Computed values

| formula | case | method | remark | thermochemical threshold energy at 0 K [eV] |
|---|---|---|---|---|
| F⁻ formation from gaseous InH$_2$F by electron-induced ion-pair dissociation, leaving InH$_2$⁺ | - | B2GP-PLYP-D3(BJ)//ωB97X-D3(BJ) | not checked against measurements | 8.37 |
| gas-phase dissociative electron attachment e⁻ + MeOCH2CH2OMe → CH3OCHCH2OCH3⁻ (as loosely held pieces) + H | parent molecule: 1,2-dimethoxyethane | ωB97M-V//ωB97X-D3(BJ) | not checked against measurements | 2.68 |
| the gas-phase dissociative ionization e⁻ + InMe(vinyl) → In(vinyl) + CH3⁺ + 2 e⁻ | - | ωB97M-V//ωB97X-D3(BJ) | not checked against measurements | 10.83 |
| the gas-phase dissociative ionization e⁻ + SiFClBr → SiFBr⁺ + Cl + 2 e⁻ | - | r2SCAN-D4//ωB97X-D3(BJ) | not checked against measurements | 12.68 |
| F⁻ formation from gaseous TiF$_2$Cl$_2$ by electron-induced ion-pair dissociation, leaving TiFCl$_2$⁺ | - | r2SCAN-D4//ωB97X-D3(BJ) | not checked against measurements | 11.34 |
| dissociative attachment process e + GeBrI$_3$ → I + GeBrI$_2$⁻ in the gas phase | - | PBE0-D3(BJ)//ωB97X-D3(BJ) | not checked against measurements | -1.37 |
| the gas-phase ion-pair formation e⁻ + C2F5COF → C2F5⁺ + FCO⁻ (much stretched) + e⁻ | parent molecule: pentafluoropropionyl fluoride | B2GP-PLYP-D3(BJ)//ωB97X-D3(BJ) | not checked against measurements | 10.57 |
| H⁻ formation from gaseous Zr(O)H$_2$ by electron-induced ion-pair dissociation, leaving Zr(O)H⁺ | - | PBE0-D3(BJ)//ωB97X-D3(BJ) | not checked against measurements | 9.30 |